Calculated properties

amorphous Al0.8P0.2O1.7 on GaN by r²SCAN (remark: a learned potential made the glass) => gate insulator density ρ_ins 2.530 g/cm^3, relative permittivity of the insulating film at optical frequencies 2.348
film of a-Al0.8Si0.2O1.6 on gallium nitride by r²SCAN (remark: a learned potential made the glass) => gate insulator density ρ_ins 2.727 g/cm^3, relative permittivity of the insulating film at optical frequencies 2.516
amorphous Sr0.8Si0.2O1.2 on monolayer MoS2 by r²SCAN (remark: a learned potential made the glass; this method failed its lab check) => gate insulator density ρ_ins 4.058 g/cm^3, relative permittivity of the insulating film at optical frequencies 2.974
amorphous Ti0.7Ca0.3O1.7 on Si3Ge by r²SCAN (remark: a learned potential made the glass; this method failed its lab check) => gate insulator density ρ_ins 3.287 g/cm^3, relative permittivity of the insulating film at optical frequencies 4.144
film of a-Al0.8Ca0.2O1.4 on gallium nitride by r²SCAN (remark: a learned potential made the glass) => gate insulator density ρ_ins 2.839 g/cm^3, relative permittivity of the insulating film at optical frequencies 2.676
film of a-Al0.8Sm0.2O1.09N0.27 on gallium nitride by r²SCAN (remark: a learned potential made the glass) => gate insulator density ρ_ins 4.091 g/cm^3, relative permittivity of the insulating film at optical frequencies 3.310
film of a-Nb0.6Si0.4O2.3 on monolayer molybdenum ditelluride by r²SCAN (remark: a learned potential made the glass; this method failed its lab check) => gate insulator density ρ_ins 3.179 g/cm^3, relative permittivity of the insulating film at optical frequencies 3.194
film of a-Ti0.8Sr0.2O1.8 on 4H-SiC by r²SCAN (remark: a learned potential made the glass) => gate insulator density ρ_ins 3.453 g/cm^3, relative permittivity of the insulating film at optical frequencies 4.071
film of a-Al0.9Sr0.1O1.45 on gallium nitride by r²SCAN (remark: a learned potential made the glass) => gate insulator density ρ_ins 3.064 g/cm^3, relative permittivity of the insulating film at optical frequencies 2.660
film of a-Al0.8In0.2O1.5 on 4H-SiC by r²SCAN (remark: a learned potential made the glass) => gate insulator density ρ_ins 3.860 g/cm^3, relative permittivity of the insulating film at optical frequencies 2.998
film of a-Mg2Nb2O7 on 4H-SiC by r²SCAN (remark: a learned potential made the glass) => gate insulator density ρ_ins 3.827 g/cm^3, relative permittivity of the insulating film at optical frequencies 3.555
amorphous Al0.9Si0.1O1.55 on monolayer WS2 by r²SCAN (remark: a learned potential made the glass; this method failed its lab check) => gate insulator density ρ_ins 2.859 g/cm^3, relative permittivity of the insulating film at optical frequencies 2.587
film of a-Sr0.7Nb0.3O1.45 on gallium nitride by r²SCAN (remark: a learned potential made the glass) => gate insulator density ρ_ins 4.317 g/cm^3, relative permittivity of the insulating film at optical frequencies 3.255
film of a-Al2O3 on monolayer molybdenum diselenide by r²SCAN (remark: a learned potential made the glass; this method failed its lab check) => gate insulator density ρ_ins 3.015 g/cm^3, relative permittivity of the insulating film at optical frequencies 2.713
amorphous TiO2 on Ge7Sn by r²SCAN (remark: a learned potential made the glass; this method failed its lab check) => gate insulator density ρ_ins 3.211 g/cm^3, relative permittivity of the insulating film at optical frequencies 4.547
film of a-Al0.7Y0.3O1.5 on gallium nitride by r²SCAN (remark: a learned potential made the glass) => gate insulator density ρ_ins 3.710 g/cm^3, relative permittivity of the insulating film at optical frequencies 3.046
film of a-Al2O3 on gallium antimonide by r²SCAN (remark: a learned potential made the glass; this method failed its lab check) => gate insulator density ρ_ins 3.015 g/cm^3, relative permittivity of the insulating film at optical frequencies 2.713
amorphous Sr0.8Zr0.2O1.2 on GaN by r²SCAN (remark: a learned potential made the glass) => gate insulator density ρ_ins 4.489 g/cm^3, relative permittivity of the insulating film at optical frequencies 3.406
amorphous Al2Sr2O5 on GaN by r²SCAN (remark: a learned potential made the glass) => gate insulator density ρ_ins 3.651 g/cm^3, relative permittivity of the insulating film at optical frequencies 2.819
amorphous Al0.8Zr0.2O1.6 on 4H-SiC by r²SCAN (remark: a learned potential made the glass) => gate insulator density ρ_ins 3.479 g/cm^3, relative permittivity of the insulating film at optical frequencies 3.009
amorphous Ti0.8Hf0.2O2 on monolayer MoS2 by r²SCAN (remark: a learned potential made the glass; this method failed its lab check) => gate insulator density ρ_ins 4.379 g/cm^3, relative permittivity of the insulating film at optical frequencies 4.513
amorphous Ti0.8Al0.2O1.9 on InGaAs2 by r²SCAN (remark: a learned potential made the glass; this method failed its lab check) => gate insulator density ρ_ins 3.165 g/cm^3, relative permittivity of the insulating film at optical frequencies 4.156
film of a-Ti0.8Sc0.2O1.9 on silicon by r²SCAN (remark: a learned potential made the glass; this method failed its lab check) => gate insulator density ρ_ins 3.449 g/cm^3, relative permittivity of the insulating film at optical frequencies 4.668
film of a-Sc0.8Ba0.2O1.4 on indium antimonide by r²SCAN (remark: a learned potential made the glass; this method failed its lab check) => gate insulator density ρ_ins 3.950 g/cm^3, relative permittivity of the insulating film at optical frequencies 3.772
amorphous Ti0.8Ba0.2O1.8 on GaN by r²SCAN (remark: a learned potential made the glass) => gate insulator density ρ_ins 3.623 g/cm^3, relative permittivity of the insulating film at optical frequencies 3.940
amorphous Ti0.9Zn0.1O1.9 on GaN by r²SCAN (remark: a learned potential made the glass) => gate insulator density ρ_ins 3.415 g/cm^3, relative permittivity of the insulating film at optical frequencies 4.506
film of a-Sc0.8Y0.2O1.5 on gallium nitride by r²SCAN (remark: a learned potential made the glass) => gate insulator density ρ_ins 3.964 g/cm^3, relative permittivity of the insulating film at optical frequencies 4.059
film of a-Ti0.7Sn0.3O2 on 4H-SiC by r²SCAN (remark: a learned potential made the glass) => gate insulator density ρ_ins 4.020 g/cm^3, relative permittivity of the insulating film at optical frequencies 4.193
amorphous Nb2Si2O9 on GaN by r²SCAN (remark: a learned potential made the glass) => gate insulator density ρ_ins 3.014 g/cm^3, relative permittivity of the insulating film at optical frequencies 2.962
amorphous Sc0.7La0.3O1.5 on GaN by r²SCAN (remark: a learned potential made the glass) => gate insulator density ρ_ins 4.489 g/cm^3, relative permittivity of the insulating film at optical frequencies 4.085
amorphous Al0.8Er0.2O1.5 on 4H-SiC by r²SCAN (remark: a learned potential made the glass) => gate insulator density ρ_ins 4.313 g/cm^3, relative permittivity of the insulating film at optical frequencies 2.882
amorphous Al0.9B0.1O1.5 on 4H-SiC by r²SCAN (remark: a learned potential made the glass) => gate insulator density ρ_ins 2.873 g/cm^3, relative permittivity of the insulating film at optical frequencies 2.635